{"formula": "wurtzite ZnO", "case": "N substituting for O, net spin 2 μB at charge +3 and 1 μB at charge +2", "xc": "HISS", "remark": "one charge is never the lowest (negative U); such barriers missed their lab check, and real ones can be far lower", "Marcus capture barrier (electron capture at charge +3) [eV]": 0.08, "classical capture barrier from the configuration-coordinate curves (hole capture at charge +2) [eV]": 0.00, "Marcus capture barrier (hole capture at charge +2) [eV]": 0.00}
{"formula": "the gas-phase dissociative ionization e⁻ + AsO(OH)2 → AsO(OH) + OH⁺ + 2 e⁻", "xc": "PBE0-D3(BJ)//ωB97X-D3(BJ)", "remark": "not checked against measurements", "thermochemical threshold energy at 0 K [eV]": 14.58}
{"formula": "polar orthorhombic (Pca21) Hf0.5Zr0.5O2 with Y on 6.25% of the cation sites and compensating vacancies on 1.56% of the O sites", "case": "(111) film at -2% biaxial strain, one quasi-random Hf15Zr15Y2O63 cell, uniform polarization reversal through the tetragonal structure", "xc": "r2SCAN+rVV10", "remark": "this method missed its lab check; real films switch at far lower fields", "intrinsic coercive field from the path's steepest slope (forward) [MV/cm]": 8.4, "intrinsic coercive field from the path's steepest slope (backward) [MV/cm]": 7.6}
{"formula": "one Pd atom on a free-standing trigonal-prismatic (1H) TaS2 monolayer lacking one S atom in the upper face and the S atom directly beneath it", "case": "where it lands, in a periodic sheet of 46 atoms", "xc": "rev-vdW-DF2", "work function (on the atom's side) [eV]": 5.84}
{"formula": "OH-terminated α-cristobalite SiO2(101) (single silanols, 4.9 OH/nm²)", "case": "reaction O-[C3H9Si]* + MoO2Cl2 → O-MoOCl2(O[C3H9Si])* at a full inhibitor layer of (dimethylamino)trimethylsilane (bound by SiMe3(NMe2) + H* → SiC3H9* + C2H7N; 2.5 per nm²), 1.63 nm² cell", "xc": "r2SCAN+rVV10", "reacting Si-O distance at the transition state (shorter of two) [Å]": 2.04, "reacting Si-O distance at the transition state (longer of two) [Å]": 2.15, "reacting Mo-O distance at the transition state [Å]": 2.11}
{"formula": "Al7BN8", "sg": "Cm", "case": "Mg on B's site, an ordered alloy", "xc": "HSE06 hybrid DFT", "remark": "not checked against measurements", "emission width at 300 K (electron capture at charge 0) [eV]": 0.58}
{"formula": "gas-phase ion-pair formation e⁻ + GaMe2(Me-amd) → GaMe2⁺ + Me-amd⁻ + e⁻", "case": "Me-amd: N,N'-dimethylacetamidinato", "xc": "B2GP-PLYP-D3(BJ)//ωB97X-D3(BJ)", "remark": "not checked against measurements", "thermochemical threshold energy at 0 K [eV]": 8.45}
{"formula": "the gas-phase reaction Ti(MeCp)Et3 → Ti(MeCp)Et2 + Et", "xc": "PBE0-D3(BJ)", "Ti-C distance to the leaving ligand in the reactant [Å]": 2.095, "total Wiberg-Mayer bond order to the leaving ligand": 0.82, "relaxed force constant of the bond that breaks [N/m]": 167, "Bader charge on the leaving ligand in the reactant [e]": -0.48, "electronic dissociation energy to unrelaxed fragments [kJ/mol]": 281}
{"formula": "β-Si3N4(0001) with 6.0 NH2 and 6.0 NH per nm²", "case": "N atom (in ClH4HfN2; bonded to 2 H and Hf; one of 2 alike) of the adsorbed product of the step N-HfCl2(NH2)* + NH3 → N-HfCl(NH2)2* + HCl (earlier: HfCl4 binds at N-H and loses Cl as HCl, then NH3 replaces the grafted group's Cl with NH2, releasing HCl), coverage 0.67 per nm²", "xc": "r2SCAN ΔSCF on r2SCAN+rVV10 geometries", "remark": "its lab check passed, but had no case like this; the product may have lower forms", "core-level N 1s binding energy (from the vacuum level of the adsorbate-free surface, calibrated to one measured line) [eV]": 400.80, "core-level N 1s binding-energy shift (relative to the substrate's own line) [eV]": 0.38, "initial-state part of the N 1s shift (relative to the substrate's own line) [eV]": -0.29, "final-state (screening) part of the N 1s shift (relative to the substrate's own line) [eV]": 0.67}
{"formula": "hydroxylated (-111) face of monoclinic-phase HfO2 with singly coordinated OH at 2.3 nm⁻² and bridging OH at 2.3 nm⁻²", "case": "band of the bend of OH bonded to Hf (mixed with the torsion of OH bonded to Hf; 2 modes per cell) at the reacting site before the step Mo(CO)6 → Mo(CO)5* + CO, 1.3 nm² cell", "xc": "rev-vdW-DF2", "remark": "such values missed their lab check in r2SCAN+rVV10; less sure, as it couples to atoms that were held", "harmonic wavenumber (intensity-weighted mean) [cm-1]": 694}
{"formula": "cubic MgO", "sg": "#225", "case": "interstitial N, in the lowest form on its migration path", "xc": "HSE06 hybrid DFT", "remark": "the supercell may bias an open shell's anisotropy; not checked against measurements", "lowest principal value of the elastic dipole (positive if it expands the crystal) (charge +1, Fermi level at the valence band top) [eV]": 13.2, "middle principal value of the elastic dipole (positive if it expands the crystal) (charge +1, Fermi level at the valence band top) [eV]": 13.2, "highest principal value of the elastic dipole (positive if it expands the crystal) (charge +1, Fermi level at the valence band top) [eV]": 20.4}
{"formula": "polar orthorhombic ZrO2 (space group Pca2_1) with 6.25% of the cations replaced by La and 6.25% by Ta", "case": "stress-free, one quasi-random Zr28La2Ta2O64 cell", "xc": "HSE06 hybrid DFT", "remark": "not checked against measurements", "computed band gap (counting any defect levels) [eV]": 5.27}